DFT results

GGA-PBE predicts that EuGdCuTe3 (europium gadolinium copper telluride) in Cmcm has a magnetization M of 0.0 μB per atom.

r²SCAN+rVV10 gives Y2C electride in R-3m a magnetization M of 0.1 μB per atom.

r²SCAN+U predicts that FeVF6 (iron vanadium fluoride) in Fm-3m has a theoretical density of 3.18 g/cm³.

r²SCAN predicts that MnPdSi (manganese palladium silicide) in P-62m has a magnetization M of 0.0 μB per atom.

r²SCAN gives Rb2CoVCl6 (rubidium cobalt vanadium chloride) in Pnnm a ΔEf of -1.8 eV/atom.

r²SCAN+U predicts that cobalt orthoborate (Co3(BO3)2) in R3c has a ΔEf of -1.9 eV/atom.

r²SCAN+rVV10 predicts that intermetallic Ba2MgBi6 in Fm-3m has a magnetization M of 0.0 μB per atom.

r²SCAN+rVV10 predicts that Ni3(TeO3)2Br2 in R-3m has a theoretical density of 5.21 g/cm³ and a cohesive energy of 4.02 eV/atom.